At the HSE06 on r²SCAN geometries level, an O atom (bonded to 1 Ga and 2 Zn at 1.82 to 1.94 Å) in amorphous Ga-Zn oxide (Ga:Zn = 1:1) (defect-free, quenched sample 3) (remark: such values missed their lab check; a learned potential made the glass) shows a ¹⁷O NMR quadrupolar coupling parameter C_Q of 4.58 MHz. At the harmonic transition-state theory on rev-vdW-DF2 level, the reaction Ta(CH3)3Cl2* + H* → Ta(CH3)2Cl2* + CH4* on Si-terminated TaSi2(10-12) precovered with 13.8 H per nm² (surface cell area 1.53 nm²) (remark: this method missed its lab check on clean surfaces' barriers; the surface itself rearranges; the layer rearranges into a higher form than its reference, and a lower one may exist; may be too fast, as any rise to the separated fragments isn't counted) shows a lg(kf/s⁻¹) at 200 °C, site-normalised, unit coverages of -1.6, a lg(kf/s⁻¹) at 300 °C, site-normalised, unit coverages of 0.8 and a lg(kf/s⁻¹) at 400 °C, site-normalised, unit coverages of 2.4. At the TASK on r²SCAN+rVV10 geometries level, Sb-doped 2H-WS2 (P63/mmc) with 2.08% of S sites substituted (7.7×10²⁰ cm⁻³) (non-SOC calculation, bulk layered phase, ordered array of charge-neutral dopants, undoped lattice constants from r2SCAN+rVV10) (remark: not checked against measurements) shows an E_VBM − EF (pristine host, rigid bands, equal hole concentration) of 0.441 eV and a Fermi-level density of states N(EF) for the same number of holes in rigid host bands of 3e+21 per eV per cm³. At the ωB97M-V/SMD//B3LYP-D4 level, the first intermediate in the aqueous cleavage of the Si-Si bond of SiH2(NH2)-SiH3 (a cluster model of silicon-rich nitride) by HF (3 further explicit waters, etchant at 1 mol/L, associative path; at this point: adduct) shows a Wiberg bond index (WBI) for the Si-Si bond to the departing group of 0.96, an IAO charge on the central Si atom of 0.85 e, a net atomic charge of the leaving Si from IAO population analysis of 0.33 e and a WBI(Si–F, new bond) of 0.40. According to LAK on r²SCAN geometries, a Zn atom (neighbours O at 1.95, 2.08, 2.10 and 2.17 Å; H at 1.70 Å; nearest metal Ga at 2.82 Å; 1.7 Å from the defect) at an O vacancy with one H 2.9 Å away (charge -1; as H on metal; the missing O was bonded to 2 In, 1 Ga and 1 Zn; the metals nearest to the vacant site are In at 1.4 Å, Ga at 1.7 Å, In at 2.5 Å, Zn at 2.5 Å and In at 3.6 Å) in amorphous multicomponent oxide with In, Ga and Zn cations in a mole ratio of 3:1:1 (remark: such values missed their lab check; a learned potential made the glass; metals trap two of the electrons, and in HSE06 such forms are almost never as stable as charge +1) has an electric quadrupole interaction constant C_Q(⁶⁷Zn) of 27.9 MHz and a quadrupolar asymmetry parameter ηQ of 0.31. According to HSE06, a La-on-Hf substitution adjacent to a Nb-on-Hf substitution in monoclinic HfO2 [#14] (energetically preferred configuration in each charge state) (remark: not checked against measurements) has an Ω_rel for q = +1 with EF at the valence-band maximum of 11.0 Å^3 and a defect relaxation volume in charge state +1 at EF = E_CBM of 11.0 Å^3. At the ωB97X-D3(BJ) level, the transition state of the gas-phase protolysis Al(CH3CH(CH3)O)(CH3)(NH2) + NH3 → Al(CH3CH(CH3)O)(NH2)2 + CH4 (reaction path with 2S+1 = 1) shows a bond-forming H···C distance of 1.43 Å and a BO_Mayer(H–C) of the forming bond of 0.43. According to r2SCAN, an I interstitial defect in titanium carbide (TiC) [#225] (I kicks out one C and occupies its site, HI and H2 partial pressures of 1 bar each, neglecting compound formation) (remark: not checked against measurements; the small cell strains the interstitial, raising its energy) has a log10 of the equilibrium concentration of dissolved I in atoms per host atom at 100 °C of -138.3, a log10 of the equilibrium concentration of dissolved I in atoms per host atom at 400 °C of -78.8 and a log10 of the equilibrium concentration of dissolved I in atoms per host atom at 800 °C of -51.2. According to harmonic transition-state theory on RPBE//rev-vdW-DF2, the reaction Ti(CH3CH(CH3)O)* → Ti(CH3C(CH3)O)* + H* on Si/Ti-terminated C54-TiSi2(131) (axes a < b < c) has a log10 of the forward rate coefficient in s⁻¹ at 200 °C of 1.4, a log10 of the forward rate coefficient in s⁻¹ at 300 °C of 3.4, a log10 of the forward rate coefficient in s⁻¹ at 400 °C of 4.8 and a log10 of the reverse rate constant in s⁻¹ at 300 °C, per site at unit coverages of 5.4. According to HSE06, an O vacancy with added 2 H near the interface of SiO2 on Si(001) (model 2) (at a depth of 0.8 Å in the Si from interface 1) (remark: one site in one model) has a total spin magnetisation in charge state +2 of 0.00 μ_B. At the r²SCAN on HSE06 geometries level, a Zr-on-Y substitution adjacent to an O self-interstitial in cubic Y2O3 (charge 0, spin 1/2, on the Y site with 6 O at a mean 2.28 Å, about C1 symmetry, nucleus: O with 4 Y at 2.23 to 2.32 Å, 2.82 Å from the atom with the most spin) (remark: this charge is never the stable one; in a test radical the isotropic part was over 25% off the all-electron value) shows an isotropic hyperfine interaction with the oxygen-17 nucleus of -7.25 MHz and a ¹⁷O anisotropic HFCC A_aniso (A∥ = A_iso + 2A_aniso) of -5.68 MHz. According to RPBE//rev-vdW-DF2, HCOOH(ads) → HCOO(ads) + H(ads) on chd-precovered (1.3 nm⁻²) Ru(0001) (1.59 nm² cell, chd: 1,3-cyclohexadiene) (remark: the search may have missed a lower arrangement of the layer; the clean surface's cell may differ in width) has a ΔEa,app (covered − clean), with gas-phase reference states of 0.03 eV. According to r²SCAN+rVV10, a zero-bias junction of FE Hf0.5Zr0.5O2(001) (Pca2_1) with N-terminated TiN(111) on both sides (8 cation planes thick, ordered alloy, rock-salt TiN strained to fit the film, abrupt single-domain model, polarization counted from cubic fluorite, with 1/2 O removed for each outermost cation at its top interface, polarized away from the top interface, at the interface that the polarization points away from) (remark: not checked against measurements) has a 2D density of Hf(film)···Ti(electrode) close contacts of 12.6 per nm², a smallest interatomic separation between film-side Hf and electrode-side Ti of 3.18 Å, a mean separation of film Hf and electrode Ti atoms in contact across the interface of 3.53 Å, a 2D density of Zr(film)···Ti(electrode) close contacts of 12.6 per nm², a smallest interatomic separation between film-side Zr and electrode-side Ti of 3.18 Å and a mean separation of film Zr and electrode Ti atoms in contact across the interface of 3.51 Å. According to ωB97M-V//ωB97X-D3(BJ), vapor-phase HF addition to OsO4 producing OsO3(OH)F (remark: not checked against measurements) has a ΔH‡ (298 K, singlet path, vs. separated reactants) of 84.0 kJ mol⁻¹. At the binary-encounter-Bethe (BEB) theory on G0W0 levels//ωB97X-D3(BJ) level, gaseous GaMe2(hfac) (name: (hexafluoroacetylacetonato)dimethylgallium) (remark: this method missed its lab check) shows a maximum total electron-impact ionization cross section of 26.8 Å². According to harmonic transition-state theory on rev-vdW-DF2, the reaction Al(N(CH3)2)2(acac)* → Al(N(CH3)2)(acac)* + N(CH3)2* on Al-terminated Ni2Al3(10-11) (acac: acetylacetonate) (remark: this method missed its lab check on barriers) has a log10 of the forward rate coefficient in s⁻¹ at 200 °C of 8.3, a log10 of the forward rate coefficient in s⁻¹ at 300 °C of 9.2, a log10 of the forward rate coefficient in s⁻¹ at 400 °C of 9.8, a log10 of the reverse rate constant in s⁻¹ at 300 °C, per site at unit coverages of 7.1 and a reactive sticking coefficient at 300 °C (log10) of 0.0. According to harmonic transition-state theory on rev-vdW-DF2, *MoO2I2 → *MoOI2 + *O on Mo(110) predosed with zinc to 14.3 atoms nm⁻² (surface cell area 1.12 nm²) (remark: this method missed its lab check on clean surfaces' barriers; DFT didn't follow the whole path; may be too fast, as any rise to the separated fragments isn't counted) has a reactive sticking coefficient at 300 °C (log10) of -2.2. At the RPBE//r²SCAN+rVV10 level, the reaction Hf* + 4 F* + 2 HI(g) → HfF2I2(g) + 2 HF(g) at the added Hf atom (originally bonded to 6 F) on HfF4(100) with one added HfF4 unit (1.52 nm² cell) (remark: r2SCAN+rVV10 missed its lab check on which materials etch) shows an overall energy of reaction per atom etched of 0.59 eV. At the harmonic transition-state theory on RPBE//rev-vdW-DF2 level, the reaction SiHCl3* → SiCl3* + H* on Ni-terminated δ-Ni2Si(100) (axes b < a < c) precovered with 13.4 Si per nm² (surface cell area 1.05 nm²) (remark: the surface itself rearranges) shows a log10 of the reverse rate constant in s⁻¹ at 300 °C, per site at unit coverages of -3.2 and a reactive sticking coefficient at 300 °C (log10) of -11.4. At the PBEsol level, antipolar HfO2 (Pbca) with La at 12.5% of cation sites and 3.12% of O sites left vacant for charge compensation, dopants filling neighbouring cation planes sequentially, planes normal to c of the polar phase (no external stress, supercell composition Hf28La4O62) (remark: not checked against measurements; the polar phase is strongly distorted) shows a relative energy (polar Pca2_1 phase = 0) of -12.0 meV per formula unit. At the RPBE//r²SCAN+rVV10 level, the reaction O-H* + SiH2(NEt2)2 → O-SiH2(NEt2)* + HNEt2 (first ligand exchange) on hydroxylated bixbyite In2O3(111), with 3.4 bridging OH per nm² (1.78 nm² cell) (remark: not checked against measurements; a more strongly bound state lies off this path) shows a binding energy before reaction (negative if bound) of 0.95 eV. According to r²SCAN+rVV10, a CuInP2S6-type monolayer of AgBiP2Se6 (uniform polarization reversal at fixed lattice, at the transition state) (remark: not checked against measurements) has a min. Bi-Se bond length (Bi CN 6) of 2.95 Å, a longest Bi–Se bond distance at the 6-coordinate Bi site of 2.96 Å, a min. Ag-Se bond length (Ag CN 6) of 2.85 Å and a longest Ag–Se bond distance at the 6-coordinate Ag site of 2.89 Å. According to PBEsol on HSE06 geometries, Be on Ga's site next to Mg on Ga's site in beta-Ga2O3 [C2/m] (charge -1, spin 1/2, on the Ga site with 4 O at a mean 1.84 Å and the Ga site with 6 O at a mean 2.00 Å, about C1 symmetry) has a combined contribution of all beryllium atoms to the net spin magnetisation of -0.01 electrons, a combined contribution of all gallium atoms to the net spin magnetisation of -0.01 electrons, a combined contribution of all magnesium atoms to the net spin magnetisation of 0.00 electrons and a combined contribution of all oxygen atoms to the net spin magnetisation of 1.02 electrons. According to r2SCAN, a Ga atom (bonded to 4 O; to 5 O without the defect; 2.07 Å from the defect) at an O vacancy with one H 4.3 Å away (charge +1; as H on metal; the missing O was bonded to 3 Ga and 1 Zn; the metals nearest to the vacant site are Ga at 2.1 Å, Zn at 2.2 Å, Ga at 2.4 Å, Ga at 2.5 Å and Ga at 3.1 Å) in low-density a-InGaZnO4 model with ρ = 5.53 g·cm⁻³ (remark: such values missed their lab check; a learned potential made the glass; the structure isn't a minimum in HSE06) has a ⁷¹Ga quadrupolar coupling constant C_Q of -11.5 MHz and a quadrupolar asymmetry parameter ηQ of 0.33.